bare W(110), reaction AlCl3 → AlCl2* + Cl* at a full inhibitor layer of aniline (bound by aniline → C6H6N* + ½ H2; 2.7 per nm²), less one molecule per cell,, 1.48 nm² cell by r²SCAN+rVV10 → q_Bader of the reacting W atom at the transition state 0.16 e, q_Bader of the reacting Al atom at the transition state 1.86 e, q_Bader of the reacting Cl atom at the transition state -0.70 e